First-principles data

| Compound | Space group | Functional | Magnetic moment [μB/atom] | expt. |
|---|---|---|---|---|
| LiMoCl4 | P2/c | r2SCAN+rVV10 | 0.50 | - |
| Sn3As4 | P-43m | r2SCAN+rVV10 | 0.00 | - |
| CoPt | Pnma | DFT (PBE) | 1.17 | CoPt (CuAu type, P4/mmm): saturation moment per atom = 1 μB (0 K, ordered state) |
| BaBiCuS3 | Cmcm | r2SCAN+rVV10 | 0.00 | - |